Computed values

We ran optB86b-vdW on orthorhombic Ta<sub>2</sub>WAu in Ama2 (remark: doubtful: it includes the strain energy of another functional's geometry) and found that its energy of mixing ΔE<sub>mix</sub> (reference states: W<sub>3</sub>Au and Ta<sub>3</sub>Au, both in space group Pm-3n) is -6.221 meV atom⁻¹.